1. amorphous InGaZnO4 generated with a cooling rate of 270 K/ps, Ga atom (bonded to 5 O; 2.60 Å from the defect) at interstitial H (charge +1; as a hydroxyl; nearest metals Ga at 2.3 Å, Zn at 2.5 Å, Zn at 2.6 Å, Ga at 2.6 Å and Zn at 2.8 Å): DFT (r2SCAN) (remark: such values missed their lab check; a learned potential made the glass; includes a lasting rearrangement of the glass) C_Q(⁷¹Ga) 13.2 MHz, electric field gradient asymmetry parameter 0.44